Simulation summary

scandium aluminate (space group R3c, No. 161), Pb_Al defect, 25% Pb doping; HSE06; total spin magnetic moment of the cell: 1 μ_B; maximum local spin moment: 0.281 μ_B
cubic strontium titanate, P_O defect, on 1 of 24 sublattice sites; GGA-PBEsol; total spin magnetic moment of the cell: 0.998 μ_B; maximum local spin moment: 0.282 μ_B
Cd6S5Se (space group P3m1, No. 156), Ag_Cd defect (site 3 of 6), 16.7% Ag doping; GGA-PBEsol (remark: doubtful); total spin magnetic moment of the cell: 0.183 μ_B; maximum local spin moment: 0.065 μ_B
ordered YTa0.5Nb0.5O4 (space group C2, No. 5), Br_O defect (site 1 of 4), on 1 of 16 sublattice sites; r²SCAN; total spin magnetic moment of the cell: 1 μ_B
R-phase bismuth ferrite, Fe_Bi[0] defect, 30 atoms/cell; PBE+rVV10L+U; total spin magnetic moment of the cell: 5 μ_B; maximum local spin moment: 4.299 μ_B
LiC (space group Immm, No. 71), Ga_C defect, on 1 of 16 sublattice sites; GGA-PBEsol; total spin magnetic moment of the cell: 1 μ_B; maximum local spin moment: 0.264 μ_B
ordered MoSe0.5Te1.5 (space group P3m1, No. 156), V_Se[0] defect, 24 atoms/cell; GGA-PBE (remark: doubtful); total spin magnetic moment of the cell: 0.110 μ_B; maximum local spin moment: 0.043 μ_B
B3Al2P5 (space group Cm, No. 8), Zn_Al defect (site 1 of 2), on 1 of 6 sublattice sites; vdW-DF (remark: doubtful); total spin magnetic moment of the cell: 0.000 μ_B; maximum local spin moment: 0.000 μ_B
ordered Ga0.8Al0.2P0.2As0.8 (space group P1, No. 1), V_As[0] defect (site 3 of 4), 30 atoms/cell; r²SCAN (remark: doubtful); total spin magnetic moment of the cell: 0.326 μ_B; maximum local spin moment: 0.050 μ_B
ordered AlP0.5As0.5 (space group P-4m2, No. 115), V_P[0] defect (site 1 of 2), 24 atoms/cell; HSE06+D3(BJ) (remark: doubtful); total spin magnetic moment of the cell: 0.000 μ_B; maximum local spin moment: 0.000 μ_B
Mg5ZnO6 (space group Cmmm), neutral Mg vacancy (site 3 of 3), 24-atom cell; PBE+D3 (remark: doubtful: the moment doesn't fit the electron count, so bands are partly filled on this k-mesh); total spin magnetic moment of the cell: 1.688 μ_B; maximum local spin moment: 0.177 μ_B
ordered SrZr0.5Ti0.5O3 (space group I4/m, No. 87), N_O defect (6-fold site), 16.7% N doping; GGA-PBEsol; total spin magnetic moment of the cell: 1 μ_B; maximum local spin moment: 0.537 μ_B
willemite-II silicon nitride (space group I-43d, No. 220), Al_Si defect, on 1 of 12 sublattice sites; LDA; total spin magnetic moment of the cell: 1.001 μ_B; maximum local spin moment: 0.034 μ_B
Rb3InS3 (space group C2/m, No. 12), Pb_In defect, on 1 of 4 sublattice sites; GGA-PBE; total spin magnetic moment of the cell: 1 μ_B; maximum local spin moment: 0.244 μ_B
2H-tungsten diselenide, In_W defect, on 1 of 8 sublattice sites; PBEsol+U (remark: doubtful); total spin magnetic moment of the cell: 0.158 μ_B; maximum local spin moment: 0.013 μ_B
ScGaO3 (space group R-3, No. 148), Sn_Sc defect, on 1 of 8 sublattice sites; SCAN; total spin magnetic moment of the cell: 1 μ_B; maximum local spin moment: 0.342 μ_B
AuCrO2 (space group C2/m, No. 12), V_Cr[0] defect, 32 atoms/cell; PBEsol+U (remark: doubtful: the moment doesn't fit the electron count, so bands are partly filled on this k-mesh); total spin magnetic moment of the cell: 1.551 μ_B; maximum local spin moment: 2.964 μ_B
gold(I) bromide, Se_Br defect in a sheet, on 1 of 18 sublattice sites; LDA (remark: doubtful: the moment doesn't fit the electron count, so bands are partly filled on this k-mesh); total spin magnetic moment of the cell: 0.641 μ_B; maximum local spin moment: 0.160 μ_B
ScAl3O6 (space group R3), neutral Al vacancy (site 2 of 3), 40-atom cell; r2SCAN+D3(BJ)-ATM; total spin magnetic moment of the cell: 3 μ_B; maximum local spin moment: 0.517 μ_B
AlBN2 (space group R3m, No. 160), V_Al[0] defect, 28 atoms/cell; LDA; total spin magnetic moment of the cell: 3 μ_B; maximum local spin moment: 0.297 μ_B
Rb3As5O9 (space group P31m, No. 157), V_Rb[0] defect, 34 atoms/cell; GGA-PBE; total spin magnetic moment of the cell: 1.001 μ_B; maximum local spin moment: 0.089 μ_B
ordered In0.5Ga0.5N (space group P-4m2, No. 115), V_In[0] defect, 32 atoms/cell; LDA; total spin magnetic moment of the cell: 3 μ_B; maximum local spin moment: 0.675 μ_B
wurtzite aluminum nitride, V_Al[0] defect, 36 atoms/cell; LDA (remark: doubtful); total spin magnetic moment of the cell: 3 μ_B
calcite-type AlBO$_{3}$, Zn at the B position, substituted fraction x = 1/8; GGA-PBE; total spin magnetic moment of the cell: 1 μ_B; maximum local spin moment: 0.172 μ_B